GFN1-xTB (tight binding) run on GaAl3SbAs3 [#160], -3.6% uniaxial strain along [1-100] finished: energy difference ΔE with respect to the unstrained lattice = 4.103 meV atom⁻¹, axial stress under uniaxial loading (tensile positive) = -2.059 GPa